Crystal  Symmetry  Case  Method  Result
WMoSe4  No. 187  Se-site Sb (next to 3 W), 25% Sb  rev-vdW-DF2  unit-cell edge length a 3.273 Å; c-axis lattice parameter 13.74 Å; mean distance between the dopant and its 3 nearest neighbours 2.875 Å; ΔV/V (per-atom volumes) 3.391 %
MgZnO2  No. 166  Mg-site Li, 1 in 7  DFT (PBEsol)  unit-cell edge length a 2.998 Å; c-axis lattice parameter 14.59 Å; mean distance between the dopant and its 6 nearest neighbours 2.157 Å; ΔV/V (per-atom volumes) -0.780 %
SnGe2Si5  Cm  -  DFT (PBE)  mixing energy relative to Sn3Si5 and Ge3Si5 in the Cm structure 17.96 meV per atom
LuAl3N4  No. 156  Al-site Cd (site 3 of 3), 16.7% Cd  DFT (PBEsol)  unit-cell edge length a 3.257 Å; c-axis lattice parameter 10.85 Å; mean distance between the dopant and its 4 nearest neighbours 2.221 Å; ΔV/V (per-atom volumes) 5.245 %